B2GP-PLYP-D3(BJ)//ωB97X-D3(BJ) run on gas-phase dissociative ionization e⁻ + Ru(CO)(CNMe) → Ru(CO) + CNMe⁺ + 2 e⁻, CNMe: methyl isocyanide (remark: not checked against measurements; a ground state's spin is unsure) finished: thermochemical onset at 0 K = 13.43 eV
CCSD(T)//ωB97X-D3(BJ) run on gas-phase dissociative ionization e⁻ + SiMe(NCO) → SiMe⁺ + NCO + 2 e⁻ (remark: not checked against measurements) finished: thermochemical onset at 0 K = 11.83 eV
B2GP-PLYP-D3(BJ)//ωB97X-D3(BJ) run on gas-phase dissociative electron attachment e⁻ + Ti(MeCp)F3 → TiF3 + MeCp⁻ (remark: not checked against measurements) finished: thermochemical onset at 0 K = 1.65 eV
B2GP-PLYP-D3(BJ)//ωB97X-D3(BJ) run on the gas-phase dissociative ionization e⁻ + MoBr(CO)2 → MoBr(CO) + CO⁺ + 2 e⁻ (remark: not checked against measurements; a ground state's spin is unsure) finished: thermochemical onset at 0 K = 15.49 eV
PBE0-D3(BJ)//ωB97X-D3(BJ) run on gas-phase dissociative electron attachment e⁻ + SiHMeCl2 → SiHCl2⁻ + CH3 (remark: not checked against measurements) finished: thermochemical onset at 0 K = 1.59 eV
B2GP-PLYP-D3(BJ)//ωB97X-D3(BJ) run on process CuCl(g) + e⁻ → Cu(g) + Cl⁺(g) + 2e⁻ (remark: not checked against measurements) finished: thermochemical onset at 0 K = 16.53 eV
ωB97M-V//ωB97X-D3(BJ) run on gas-phase electron-impact dissociative ionization e + IrF2Cl → IrFCl⁺ + F + 2e (remark: not checked against measurements) finished: thermochemical onset at 0 K = 13.54 eV
r2SCAN-D4//ωB97X-D3(BJ) run on gas-phase ion-pair formation e⁻ + GaHEt2 → GaEt2⁺ + H⁻ + e⁻ (remark: not checked against measurements) finished: thermochemical onset at 0 K = 8.46 eV
B2GP-PLYP-D3(BJ)//ωB97X-D3(BJ) run on gas-phase dissociative ionization e⁻ + IrCp(C4H6) → Ir(C4H6) + Cp⁺ + 2 e⁻, ligand: butadiene (remark: not checked against measurements) finished: thermochemical onset at 0 K = 13.92 eV
PBE0-D3(BJ)//ωB97X-D3(BJ) run on the gas-phase dissociative electron attachment e⁻ + TiFCl2 → TiFCl + Cl⁻ (remark: not checked against measurements) finished: thermochemical onset at 0 K = 1.13 eV
PBE0-D3(BJ)//ωB97X-D3(BJ) run on gas-phase dissociative ionization e⁻ + MoCpMe(CO)3 → MoCp(CO)3⁺ + CH3 + 2 e⁻ (remark: not checked against measurements) finished: thermochemical onset at 0 K = 9.22 eV
r2SCAN-D4//ωB97X-D3(BJ) run on the gas-phase dissociative electron attachment e⁻ + InH3(C2H4) → InH3⁻ + C2H4 (remark: not checked against measurements) finished: thermochemical onset at 0 K = -0.29 eV
PBE0-D3(BJ)//ωB97X-D3(BJ) run on the gas-phase dissociative electron attachment e⁻ + MgCpH → MgCp⁻ + H (remark: not checked against measurements) finished: thermochemical onset at 0 K = 1.95 eV
PBE0-D3(BJ)//ωB97X-D3(BJ) run on the gas-phase dissociative ionization e⁻ + ReF → Re⁺ + F + 2 e⁻ (remark: not checked against measurements; includes a large, rough spin-orbit shift; a ground state's spin is unsure) finished: thermochemical onset at 0 K = 11.97 eV
B2GP-PLYP-D3(BJ)//ωB97X-D3(BJ) run on gas-phase dissociative attachment (e + Sb(CF3)Cl2 → CF3⁻ + SbCl2) (remark: not checked against measurements) finished: thermochemical onset at 0 K = 0.54 eV
B2GP-PLYP-D3(BJ)//ωB97X-D3(BJ) run on the gas-phase ion-pair formation e⁻ + nBuNH2 → NH2CH2CH2⁺ (rearranged) + C2H5⁻ + e⁻, parent molecule: butylamine (remark: not checked against measurements) finished: thermochemical onset at 0 K = 9.17 eV
PBE0-D3(BJ)//ωB97X-D3(BJ) run on gas-phase dissociative ionization e⁻ + In(OiPr) → In + OiPr⁺ (rearranged) + 2 e⁻ (remark: not checked against measurements) finished: thermochemical onset at 0 K = 8.98 eV
B2GP-PLYP-D3(BJ)//ωB97X-D3(BJ) run on gas-phase dissociative electron attachment e⁻ + Co(iPr-amd) → Co⁻ + iPr-amd, iPr-amd: N,N'-diisopropylacetamidinato (remark: not checked against measurements; spin-contaminated; an electronic state is unsure) finished: thermochemical onset at 0 K = 1.79 eV
PBE0-D3(BJ)//ωB97X-D3(BJ) run on gas-phase ion-pair formation e⁻ + Hthd → thd⁺ (rearranged) + H⁻ + e⁻, parent molecule: 2,2,6,6-tetramethyl-3,5-heptanedione (enol), thd: the neutral radical of the 2,2,6,6-tetramethyl-3,5-heptanedionato ligand (remark: not checked against measurements) finished: thermochemical onset at 0 K = 9.62 eV
B2GP-PLYP-D3(BJ)//ωB97X-D3(BJ) run on the gas-phase dissociative ionization e⁻ + VO(OMe)3 → V(OMe)3⁺ + O + 2 e⁻ (remark: not checked against measurements) finished: thermochemical onset at 0 K = 13.20 eV
PBE0-D3(BJ)//ωB97X-D3(BJ) run on gas-phase dissociative electron attachment e⁻ + Hf(NH2)2(NMe2) → Hf(NH2)(NMe2)⁻ + NH2 (remark: not checked against measurements) finished: thermochemical onset at 0 K = 4.18 eV
PBE0-D3(BJ)//ωB97X-D3(BJ) run on gas-phase dissociative ionization e⁻ + Ti(SMe)4 → Ti(SMe)3⁺ + SMe + 2 e⁻ (remark: not checked against measurements) finished: thermochemical onset at 0 K = 9.87 eV
ωB97M-V//ωB97X-D3(BJ) run on the gas-phase ion-pair formation e⁻ + Si(SiH3)Cl3 → SiCl3⁻ + SiH3⁺ + e⁻ (remark: not checked against measurements) finished: thermochemical onset at 0 K = 8.30 eV
r2SCAN-D4//ωB97X-D3(BJ) run on gas-phase dissociative electron attachment e⁻ + GeMe3Et → GeMe2Et + CH3⁻ (remark: not checked against measurements) finished: thermochemical onset at 0 K = 3.29 eV
r2SCAN-D4//ωB97X-D3(BJ) run on gas-phase dissociative ionization e⁻ + 4-MeOC6H4NH2 → C7H8NO⁺ (SMILES COc1ccc([NH])cc1) + H + 2 e⁻, parent molecule: 4-methoxyaniline finished: thermochemical onset at 0 K = 10.71 eV
ωB97M-V//ωB97X-D3(BJ) run on gas-phase electron-impact dissociative ionization e + Nb(O)H2 → Nb(O)H⁺ + H + 2e (remark: not checked against measurements) finished: thermochemical onset at 0 K = 10.45 eV
PBE0-D3(BJ)//ωB97X-D3(BJ) run on the gas-phase dissociative ionization e⁻ + RuFCl2 → RuFCl⁺ + Cl + 2 e⁻ (remark: not checked against measurements) finished: thermochemical onset at 0 K = 12.47 eV
B2GP-PLYP-D3(BJ)//ωB97X-D3(BJ) run on gas-phase ion-pair formation e⁻ + Ge(vinyl) → Ge⁺ + C2H3⁻ + e⁻ (remark: not checked against measurements) finished: thermochemical onset at 0 K = 10.18 eV
PBE0-D3(BJ)//ωB97X-D3(BJ) run on the gas-phase dissociative ionization e⁻ + Co(CO)(NO) → Co(CO) + NO⁺ + 2 e⁻ (remark: not checked against measurements) finished: thermochemical onset at 0 K = 11.74 eV
PBE0-D3(BJ)//ωB97X-D3(BJ) run on the gas-phase dissociative electron attachment e⁻ + GeMeI3 → GeMeI2⁻ + I (remark: not checked against measurements) finished: thermochemical onset at 0 K = -0.36 eV
ωB97M-V//ωB97X-D3(BJ) run on the gas-phase dissociative electron attachment e⁻ + Rh(PF3)3 → Rh(PF3)2 + PF3⁻ (remark: not checked against measurements) finished: thermochemical onset at 0 K = 1.64 eV
B2GP-PLYP-D3(BJ)//ωB97X-D3(BJ) run on gas-phase dissociative ionization e⁻ + iPrCpH → C5H5 (SMILES [C]1=CC=CC1) + iPr⁺ + 2 e⁻, parent molecule: 1-isopropylcyclopentadiene (remark: this method's mean absolute error is over its lab check's limit) finished: thermochemical onset at 0 K = 11.78 eV